Computed values

Crystal, Symmetry, Case, Functional, Remark, Result, observed
Cs3BiSbCl9, P3m1, -, DFT (PBEsol), -, harmonic average of the effective mass of holes over crystal directions 1.343 m0, -
GeSi₂O₆, #21, "(001) biaxial strain, ε = -3%", DFT (PBEsol), doubtful, harmonic average of the effective mass of holes over crystal directions 2.401 m0, -
ZrSnS3Se, P3m1, -1.5% uniaxial strain along [1-100], PBE+D3(BJ), doubtful: the gap is so narrow that the bands may be inverted, harmonic average of the effective mass of holes over crystal directions 0.292 m0, -
CdMgSe2, Cm, on the lattice of CdMnSe2, DFT (PBEsol), -, harmonic average of the effective mass of holes over crystal directions 0.349 m0, -
SrPbTi₂O₆, #123, "(001) biaxial strain, ε = -2.4%", DFT (PBE), doubtful, harmonic average of the effective mass of holes over crystal directions 0.785 m0, -
InGaSSe, -, "freestanding sheet, εxx = +2%, other strain components zero, x ∥ shortest lattice vector", DFT (PBE), doubtful, harmonic average of the effective mass of holes over crystal directions 0.315 m0, -
CdZn₃STe₃, #25, -, DFT (PBEsol), doubtful, harmonic average of the effective mass of holes over crystal directions 0.476 m0, -
ScB₄Al₃N₈, #6, -, DFT (PBEsol), doubtful, harmonic average of the effective mass of holes over crystal directions 0.945 m0, -
In₂GeSiO₇, #8, "under biaxial strain of +2.4% in the (010) plane, other dimensions fixed", DFT (PBE), doubtful, harmonic average of the effective mass of holes over crystal directions 2.961 m0; E(ε) − E(0) 12.79 meV/atom, -
SnGeO₄, #13, "under biaxial strain of +2% in the (001) plane, other dimensions fixed", SCAN, doubtful, harmonic average of the effective mass of holes over crystal directions 3.760 m0, -
Al₄Se₃S, #156, -, PBE+D3(BJ), -, harmonic average of the effective mass of holes over crystal directions 0.462 m0; shear modulus (VRH average) 19.09 GPa; Young's modulus E in the Hill approximation 47.62 GPa; second-order elastic constant C11 97.09 GPa; second-order elastic constant C12 26.37 GPa, -
wurtzite ZnSe, P63mc, -3% biaxial strain in the (0001) plane, DFT (PBE), -, harmonic average of the effective mass of holes over crystal directions 0.260 m0; E(ε) − E(0) 17.83 meV/atom; mean in-plane stress (negative in compression) -4.021 GPa, "unstrained ZnSe (zincblende, F-43m): hole mass = 0.6 m_e"
Ta₃NbO₁₀, #6, "(001) biaxial strain, ε = +1.2%", DFT-LDA, doubtful, harmonic average of the effective mass of holes over crystal directions 5.513 m0, -
GaB₃N₃P, #25, -, GLLB-SC, doubtful, harmonic average of the effective mass of holes over crystal directions 0.473 m0, -
Ba₂CaTi₃O₉, #65, under +3.6% shear between [001] and [100], AM05, -, harmonic average of the effective mass of holes over crystal directions 1.149 m0, -
MgSnO₂, #99, -, DFT-LDA, -, harmonic average of the effective mass of holes over crystal directions 0.967 m0, -
ZnSnO3, R32, -, PBE+D3(BJ), -, harmonic average of the effective mass of holes over crystal directions 1.721 m0, -
MnZnS₂, #8, -, RPBE, doubtful, harmonic average of the effective mass of holes over crystal directions 0.971 m0, -
alpha-LiGaO₂, -, uniaxially strained by -1.2% along [112̄0], WC, doubtful, harmonic average of the effective mass of holes over crystal directions 1.241 m0, -
cotunnite-type CaH2, Pnma, -, PBE+D3(BJ), -, harmonic average of the effective mass of holes over crystal directions 1.792 m0, -
GeSi₉, #82, fixed SnSi₉ cell, revPBE, -, harmonic average of the effective mass of holes over crystal directions 0.196 m0, -
WSSe, #187, "(0001) biaxial strain, ε = -3%", PW91, -, harmonic average of the effective mass of holes over crystal directions 0.674 m0, -
In₂GaAlO₆, #146, -, DFT (PBEsol), -, harmonic average of the effective mass of holes over crystal directions 1.866 m0, -
AgCuCl₂, #156, "(0001) biaxial strain, ε = +3.6%", DFT (PBEsol), doubtful: the gap is so narrow that the bands may be inverted, harmonic average of the effective mass of holes over crystal directions 0.675 m0, -
Ta₃VO₁₀, #38, -, DFT (PBEsol), doubtful, harmonic average of the effective mass of holes over crystal directions 3.993 m0, -
InBiCr₂O₆, #146, -, rVV10+U, -, harmonic average of the effective mass of holes over crystal directions 1.254 m0; highest spin moment of any atom 2.990 μ_B, -
ZnP4, P41212, "+2.4% uniaxial strain along [100], other dimensions held", DFT (PBEsol), -, "harmonic average of the effective mass of holes over crystal directions 0.502 m0; E(ε) − E(0) 3.443 meV/atom; σ (uniaxial, tension positive) 2.760 GPa", -
InAlN2, P-6m2, at 16 GPa, r2SCAN meta-GGA, -, harmonic average of the effective mass of holes over crystal directions 0.596 m0, -
In₃ScAl₂N₆, #157, "under uniaxial strain of -2.4% in the [112̄0] direction, other dimensions fixed", DFT (PBE), -, "harmonic average of the effective mass of holes over crystal directions 0.498 m0; E(ε) − E(0) 6.002 meV/atom; σ (uniaxial, tension positive) -5.820 GPa", -
ZrSnS₂Se₂, #164, -, PBE+D3(BJ), -, harmonic average of the effective mass of holes over crystal directions 0.543 m0, -
K₂CdF₂Br₂, #123, -, r2SCAN+D3(BJ), -, harmonic average of the effective mass of holes over crystal directions 0.959 m0, -
Ga2AlB3N6, R3, at 6 GPa, DFT-LDA, doubtful: the result may have an error that comes from the set-up or the analysis, harmonic average of the effective mass of holes over crystal directions 0.921 m0, -